Computed values

- Cu₆Ag(001) surface (Immm): DFT-r2SCAN vacuum work function 4.20 eV
- LaPd₄Te₂ (P4₂/mnm): DFT-r2SCAN modulus of elasticity in shear 31 GPa, Young's modulus of elasticity 85 GPa
- ZnCN₂ (zinc cyanamide) (R3̄m): BSE on r2SCAN X-ray linear dichroism (XLD) at the nitrogen K edge 3.40 Mb, BSE core-exciton binding energy of the first N K-edge peak 1.1 eV
- AgSnTe₂(210) surface (P4/mmm): r2SCAN+rVV10 (remark: perhaps lowered by a distortion) surface energy 0.43 J m-2
- Ho₅NiPb₃ (P6₃/mcm), wavelength: 300, thickness: 10: DFT-PBEsol CIELAB b* -3, chroma 4, α_sol (flat surface) 47 %, light transmittance τ_v of a layer of thickness 10 nm under daylight illumination 26 %, photon-energy span of the hyperbolic band 0.00 eV, reflectance difference between polarizations at 300 nm 4 points
- Mn₆Fe₇ (R3̄m): DFT-r2SCAN magnetization M 0.00 Bohr magnetons per atom
- EuCd₂I₆ (P3̄1m): r2SCAN+rVV10 E_f -1.06 eV/atom
- Rb₂Sn₂S₃ (P2₁/c): r2SCAN+rVV10 D_calc 3.86 g/cm³, decomposition energy (negative if stable) 36 meV atom⁻¹, cohesive energy 3.48 eV/atom
- La₂MgAl₃ (R3̄m): DFT-r2SCAN r2SCAN square-wire resistivity ρ (w = 8 nm, T = 300 K, any SOC correction included) 49.1 micro-ohm cm, electron Drude lifetime τ_D at T = 300 K from r2SCAN, with spin–orbit correction if any 9.3 fs, r2SCAN Ziman electron-phonon resistivity at 77 K, SOC-corrected where applicable 5.91 micro-ohm cm, unscreened free-carrier plasma energy (r2SCAN meta-GGA, any SOC correction included) 3.92 eV, temperature coefficient of the phonon-limited resistivity at 300 K (r2SCAN, with any spin-orbit correction) 0.358 % per K, resistivity anisotropy ρ_max/ρ_min (r2SCAN, with any spin-orbit correction) 1.75
- Al₂CS (I4̄2d): DFT-r2SCAN magnetization M 0.00 Bohr magnetons per atom
- W₂Mo₃Si₃ (Ibam): DFT-r2SCAN photon-energy span of the hyperbolic band 0.00 eV, chroma 3, lightness L* 78, a* 3, CIELAB b* -2, lowest plasma energy ħω_p over all polarisations 3.37 eV
- In₃HfO₆ (R3̄): DFT-r2SCAN modulus of elasticity in shear 44 GPa, Young's modulus of elasticity 121 GPa
- ZnAlON (Pmc2₁): HSE06+D3 theoretical smallest valence-to-conduction band separation at the same k-point 3.99 eV, D_calc 4.71 g/cm³, decomposition energy (negative if stable) 21 meV atom⁻¹
- defect chalcopyrite cadmium indium telluride: a model fitted to full electron-phonon transport (PBEsol, on bands fitted to HSE06's, with spin-orbit coupling) (remark: not converged) peak p-type power factor (PF) 9 μW/(cm K²)
- SmAlO3 (Pnma), (100) surface: DFT-r2SCAN surface energy 1.74 J m-2
- MnPdTeO₆ (P3̄1c): mBJ theoretical E_g^dir − E_g (mBJ) 0.04 eV